Simulation summary

| Formula | Space group | System | Functional | Mean nearest-neighbor separation [Å] | Shortest P–neighbor distance in the first coordination shell [Å] | Maximum first-shell P–neighbour separation r_max [Å] |
|---|---|---|---|---|---|---|
| monoclinic MnPS3 | C2/m | +2% biaxial strain in (001), no Poisson relaxation | rev-vdW-DF2 | 2.163 | 2.053 | 2.203 |